| Crystal | Case | Theory | G0W0 hole effective mass along the heaviest direction [m₀] | Assured m*_DOS,h (G₀W₀) [m₀] | G0W0 Fermi surface complexity factor for holes | Assured p-type complexity factor calculated with G0W0 |
|---|---|---|---|---|---|---|
| Pt2Tl2O7 pyrochlore | start: r²SCAN, carriers: both | G₀W₀@r2SCAN | 1.45 | 1.39 | 0.9 | 0.9 |